DFT results

r²SCAN+rVV10 gives the reaction In-O + H2O → In-OH + H-O of one molecule with one In-O bond in InGaZnO4 with an amorphous structure (at one 2.27 Å bond picked as typical, with the attacked In bonded to 6 O, and the leaving O to 2 Ga, 1 Zn and 1 In at angles of 95°, 96° and 96° to the bond, with the molecule beside it, before it reacts) (remark: a learned potential made the glass; other bonds change too) a net Bader charge of the indium atom under attack of 1.94 e, a QTAIM charge of the leaving O atom of -1.30 e, a partial charge (Bader) on the molecule's O of -1.32 e and a Bader charge on the transferred H atom of 0.61 e. r²SCAN-D4//ωB97X-D3(BJ) predicts that the gas-phase dissociation Rh(PMe3) → Rh + PMe3 (remark: not checked against measurements; a ground state's spin is unsure; an atom's spin-orbit lowering may be too small) has a bond dissociation energy at 0 K of 2.28 eV. DD-RSH-CAM gives Cu(Zr) in lead zirconium titanium oxide Pb2ZrTiO6 in R3m (remark: this charge state isn't settled) a nearest-neighbour Cu–O distance, charge state +3 of 1.92 Å, a distance of the Cu atom from the lattice site, charge +3 of 0.47 Å, a nearest-neighbour Cu–O distance, charge state -2 of 1.97 Å, a distance of the Cu atom from the lattice site, charge -2 of 0.23 Å, a nearest-neighbour Cu–O distance, charge state -3 of 1.83 Å and a distance of the Cu atom from the lattice site, charge -3 of 1.07 Å. ωB97X-D3(BJ) gives gaseous CHFI2⁺ (doublet, rearranged, cation of: fluorodiiodomethane) a stockholder (Hirshfeld) charge on C of 0.05 e, a stockholder (Hirshfeld) charge on H of 0.10 e, a stockholder (Hirshfeld) charge on F of -0.01 e, a Hirshfeld charge on each I atom of 0.43 e, a Hirshfeld ρs(C) of 0.02 and a Hirshfeld ρs(H) of 0.00. one-shot HSE06 on r²SCAN+rVV10 orbitals and geometries gives a Pca2_1 HfO2 (011) slab in vacuum (8 cation layers) (1 by 2 cell, polar axis c, positive face takes up 1 OH⁻ and negative face an equal number of H⁺ per 74 Å² cell) (remark: not checked against measurements; includes the effect of the field from its faces' net charge; rough, as the bare film leaves this phase) a ΔE_rxn per pair of charges added to the faces (clean-slab reference, H2O consumed, exothermic if negative) of 0.738 eV. DFT-r2SCAN predicts that off-center F on the Mo site in molybdenum silicide Mo3Si in Pm-3n (remark: not checked against measurements) has a ΔEf relative to the most stable F site (Mo-rich limit set by E_f = 0 for a native defect) of 0.87 eV, a ΔEf relative to the most stable F site (Si-rich limit set by E_f = 0 for a native defect) of 0.00 eV and an E_f − E_f,min for F sites at mid-range chemical potentials of 0.00 eV. ωB97M-V//ωB97X-D3(BJ) predicts that the gas-phase dissociation Si(iBu)F2⁺ → SiF2⁺ + iBu (remark: not checked against measurements) has a reaction energy for dissociation at 0 K of 5.39 eV. DFT-PBEsol gives polar orthorhombic (Pca21) HfO2 with Sm on 6.25% of the cation sites and compensating vacancies on 1.56% of the O sites (stress-free, one quasi-random Hf30Sm2O63 cell, uniform polarization reversal with the polar and spacer layers swapping roles) (remark: the same calculation in r2SCAN+rVV10 missed its lab check; another path to the same state is lower; real films switch at far lower fields) a forward intrinsic coercive field (maximum-slope estimate from the switching path) of 15.7 MV/cm and an ideal coercive field from the steepest point of the switching energy profile, backward of 12.4 MV/cm. DFT-HSE06 gives niobium atom replacing molybdenum in a free-standing 2H-MoTe2 monolayer (remark: such sites, shapes and spins missed their lab check) a total spin magnetisation (q = -1) of 0.0 μ_B, a nearest-neighbour Nb–Te distance in charge state -1 of 2.75 Å and a net atomic charge of Nb from Bader analysis, charge state -1 of 1.19 e. HSE06-D3(BJ)//r²SCAN+rVV10 with a ωB97M-V cluster correction predicts that the etch step (*O)Si(OH)3 + H2O(g) + H2O(g) → *OH + H2O(g) + Si(OH)4(g) (H2O breaking the last Si-O back bond, with a second H2O as the proton's relay; once the site has reacted with 1 H2O) on (0001)-oriented α-quartz (SiO2) with 9.7 × 10¹⁴ geminal surface hydroxyls per cm² (1.44 nm² slab model) (remark: not checked against measurements) has a total binding energy of the two coadsorbed reactants relative to the free molecules and surface (negative if bound) of -1.11 eV, an E(separated products) − E(separated reactants) of 1.22 eV and a relative energy of the adsorbed product state (separated reactants = 0) of -0.94 eV. scalar-relativistic Hartree-Fock predicts that an isolated system of one neutral chlorine atom and one neutral niobium atom (lowest state found, referenced to the free atoms) (remark: not checked against measurements) has an interaction energy at a separation of 2 Å of -1.788 eV. rev-vdW-DF2//r²SCAN+rVV10 predicts that H2 adsorbed on a full inhibitor layer of 3-hexyne (bound by hexyne + H* → C6H11*; 2.8 per nm²) on Cu2O(100) model of the Cu native oxide, with 5.6 bridging OH sites per nm² (slab cell with a surface area of 1.43 nm²) (remark: r2SCAN+rVV10 missed its lab check on layers' densities and losses) has a molecular ΔE_ads (negative for binding) of -0.04 eV.